First-principles data

compound	symmetry	system	theory	remark	result
SrTl2	P63/mmc	r2SCAN structure	r2SCAN + Boltzmann transport with a constant mean free path	not checked against measurements	three-axis-averaged transverse orbital Δρ/ρ(0) at Bℓ = 100 T nm (ℓ the mean free path) 4.6 %; three-axis-averaged transverse orbital Δρ/ρ(0) at Bℓ = 1000 T nm (ℓ the mean free path) 140 %; orbital magnetoresistance with field parallel to current (average of three axes, B times mean free path = 100 T nm) 2.0 %; orbital magnetoresistance with field parallel to current (average of three axes, B times mean free path = 1000 T nm) 25 %
P21/c ZrO2 with 6.25% of the cations replaced by Fe, charge-balanced by O vacancies at 1.56% site concentration	-	fully relaxed, single Zr30Fe2O63 SQS	HSE06	not checked against measurements	average high-frequency dielectric constant ε∞ 4.53
one Rh atom on free-standing pristine monolayer 1H-NbS2	-	at its deepest site	rev-vdW-DF2	-	Hirshfeld spin moment of Rh 0.00 Bohr magnetons; net magnetic moment (spin) 0 Bohr magnetons
gaseous Al(CH3CH(CH3)O)(CH2)(CH3)	-	-	ωB97X-D3(BJ)	-	electric dipole moment 1.12 D
acetic acid adsorbed on hydroxylated bixbyite In2O3(111), with 3.4 bridging OH per nm²	-	0.56 intact molecules per nm²	rev-vdW-DF2//r2SCAN+rVV10	not checked against measurements; at best metastable, as a reacted form is lower in r2SCAN+rVV10	energy of adsorption, negative when adsorption is favorable -0.70 eV
dissociation of adsorbed SiH3SiH into adsorbed SiH3 and SiH on the Si-terminated NbSi2(10-12) surface	-	-	RPBE//rev-vdW-DF2	not checked against measurements	reaction energy at infinite separation of the adsorbed species -0.37 eV
surface V_Ir on IrSi(010) (MnP prototype, Ir/Si termination)	-	ideal truncation of the bulk crystal	RPBE + transition-state theory with r2SCAN vibrations	the same calculation in r2SCAN missed its lab check on pure metals' adatoms; the perfect crystal would probably distort at 0 K; a lower path may exist; this ideal face wouldn't be stable in equilibrium; the crystal distorts easily, so it may depend on the cell	log10 of the [100]-direction defect diffusion coefficient in cm²/s at 300 °C -11.0
otherwise H-covered Si(110)	-	reaction Si3H8(g) → SiH(SiH3)2* + H* (dissociative adsorption) at two bonded surface atoms (bare Si and bare Si), 1.25 nm² cell	transition-state theory on r2SCAN+rVV10	this method missed its lab check on barriers	log k (base 10, s⁻¹) referenced to the adsorbed state, T = 800 °C 10.9; log k (base 10, s⁻¹) referenced to the adsorbed state, T = 1000 °C 11.2
alpha-quartz SiO2	P3221	P on Si's site next to interstitial O, in its lowest form at each charge	HSE06	not checked against measurements	relaxation volume ΔV_rel of the +1 charge state, Fermi energy at the valence band edge 4.3 Å^3; relaxation volume of the defect with charge +1, electron chemical potential at the CBM 21.1 Å^3; slope of defect formation energy vs. (001) biaxial tensile strain, charge state +1, Fermi level at VBM 16 meV/%; strain derivative of the defect formation energy for uniaxial stress along [100] (tensile strain positive), charge state +1, EF at the VBM, minimum over defect orientations 4 meV/%; maximum strain derivative of the defect formation energy over orientations, uniaxial tension along [100], charge state +1, Fermi level at the VBM 13 meV/%
rutile-type TiO2 with 1 Zr substituted for Ti per 8 formula units	-	(110) film clamped to the lattice of IrO2, space group P1, the ideal rutile cell's axes a ≤ b, single domain at 0 K and fixed strain	LDA	the same calculation in r2SCAN+rVV10 missed its lab check; for one orientation of the dopants; the cell is polar, so this may be a frozen ferroelectric's response; undoped rutile TiO2 comes out much too soft	average static dielectric constant 234; static dielectric constant perpendicular to the film 171; εa(0) 184; b-axis static dielectric constant 179; static εr along c 338
TeF⁻ formation by electron attachment to gas-phase TeOF with loss of a neutral oxygen atom	-	-	ωB97M-V//ωB97X-D3(BJ)	not checked against measurements	thermochemical threshold at 0 K 1.64 eV
gaseous MoO2Br2	-	partial pressure 10 Pa in 100 Pa of N2	ωB97M-V//PBE0-D3(BJ)	not checked against measurements	log10 of the fraction of formula units in monomeric form at equilibrium at 100 °C 0.0; log10 of the fraction of formula units in monomeric form at equilibrium at 200 °C 0.0; log10 of the fraction of formula units in monomeric form at equilibrium at 300 °C 0.0; log10 of the fraction of formula units in monomeric form at equilibrium at 400 °C 0.0
HfZrO4	Pc	Al on Hf's site next to a vacancy of O, polar orthorhombic phase, Hf and Zr in alternate (001) planes, charge +1, on the O site with 2 Hf at 2.04 to 2.13 Å and 1 Zr at 2.17 Å, atom: Al with 5 O at 1.83 to 1.93 Å, part of the defect	r2SCAN	-	Al Bader charge q (ground state) 2.49 e
NH adsorbed on β-Si3N4(0001) with 6.0 NH2 and 6.0 NH per nm²	-	coverage 0.67 per nm², intact	ωB97M-V//r2SCAN+rVV10	not checked against measurements; at best metastable, as a reacted form is lower in r2SCAN+rVV10	energy of adsorption, negative when adsorption is favorable -1.24 eV
dissociation of gaseous CdCl into Cd and Cl atoms	-	-	ωB97M-V//ωB97X-D3(BJ)	not checked against measurements	dissociation energy at 0 K 2.00 eV
tetragonal zirconium(IV) oxide	-	K(Zr)	DD-RSH-CAM	this charge state isn't settled	dNN(K–O) at q = -1 2.42 angstrom; off-center displacement of K (charge state -1) 0.20 angstrom; dNN(K–O) at q = -3 2.44 angstrom; off-center displacement of K (charge state -3) 0.02 angstrom
bare C54-TiSi2(001) substrate against an amorphous SiO2 substrate with 4.1 × 10¹⁴ OH/cm²	-	initial uptake of MoCl5 after the inhibitor butanethiol (100 Pa; a layer with a one-molecule gap in each cell wherever it stays), precursor pressure at the surface 10 Pa	transition-state theory on r2SCAN+rVV10 (no better than guessing on published processes)	this method missed its lab check on sticking probabilities; first steps on ideal surfaces, not a film's selectivity; one patch of a glass that a learned potential made; the limits are for a further step that takes 1 s or no time; the slab has a lower form; this approach missed its lab check on selectivity; uptake on SiO2 may be too low; uptake on TiSi2(001) is rough	lower limit of log10 of the uptake rate on TiSi2(001) over that on SiO2 at 400 °C -9.0; lower limit of log10 of the uptake rate on TiSi2(001) over that on SiO2 at 550 °C -9.8; upper-bound log10 uptake-rate ratio TiSi2(001)/SiO2 at 400 °C 1.8; upper-bound log10 uptake-rate ratio TiSi2(001)/SiO2 at 550 °C 2.2
HfN	Fm-3m	interstitial H, most stable site, H next to 4 Hf and 4 N, H taken from H2 gas	r2SCAN+rVV10 on rescaled r2SCAN geometries	not checked against measurements	E_sol (no ZPE) 1.39 eV; solution energy including r2SCAN zero-point energy 1.53 eV
gas-phase reaction V(NMe2)4 + HF → VF(NMe2)3 + HNMe2	-	-	ωB97M-V//PBE0-D3(BJ)	not checked against measurements; the reactants first form a complex; the barrier from the reactants' complex may be much higher	one-step barrier height in enthalpy at 298 K with respect to the free reactants -34.1 kJ/mol; ΔG^‡ at 298 K, 1 bar for one step, referenced to isolated reactants 11 kJ/mol; ΔG^‡ at 500 K, 1 bar for one step, referenced to isolated reactants 41 kJ/mol; ΔG^‡ at 700 K, 1 bar for one step, referenced to isolated reactants 71 kJ/mol
amorphous Hf2Si2O5N2 network	-	reaction Hf-N + H2O → Hf-OH + H-N of one molecule with one Hf-N bond, at one 2.08 Å bond picked for a low transition state and for a low product, with the attacked Hf bonded to 3 N and 2 O, and the leaving N to 1 Si and 2 Hf at angles of 97° and 117° to the bond, before the molecule comes	r2SCAN+rVV10	a learned potential made the glass	Bader effective charge of the Hf being attacked 2.46 e; AIM charge on the departing nitrogen atom -1.97 e
CH2NC on Si-terminated CoSi2(111)	-	-	RPBE//rev-vdW-DF2	the same calculation in rev-vdW-DF2 missed its lab check	formation energy E_f with respect to gaseous CH4, NH3 and H2 4.32 eV
an isolated pair of neutral Sc and Ga atoms	-	lowest electronic state found, head-on collision, by centre-of-mass energy	scalar-relativistic CCSD(T)	not checked against measurements	r_min at 1 eV 2.069 angstrom; r_min at 3 eV 1.869 angstrom; r_min at 10 eV 1.564 angstrom; r_min at 30 eV 1.284 angstrom; r_min at 100 eV 0.996 angstrom; r_min at 300 eV 0.740 angstrom
amorphous In-Ga-O with In:Ga = 1:1	-	O atom (bonded to 1 In and 2 Ga; 3.88 Å from the defect) at interstitial H (charge +1; as a hydroxyl; nearest metals Ga at 2.4 Å, In at 2.7 Å, Ga at 2.8 Å, In at 2.9 Å and In at 3.1 Å)	HSE06 on r2SCAN geometries	such values missed their lab check; a learned potential made the glass; includes a lasting rearrangement of the glass	¹⁷O C_Q 6.43 MHz
a-InGaZnO4 obtained at a quenching rate of 270 K ps⁻¹	-	Ga atom (bonded to 5 O; 3.43 Å from the defect) at an O vacancy holding two H (charge 0; as two H on metals; the missing O was bonded to 2 In and 2 Zn; nearest metals Zn at 1.8 Å, Zn at 2.0 Å, In at 2.2 Å, Ga at 3.4 Å and Ga at 3.5 Å)	HSE06 on r2SCAN geometries	such values missed their lab check; a learned potential made the glass; includes a lasting rearrangement of the glass	gallium-71 quadrupolar coupling C_Q 23.6 MHz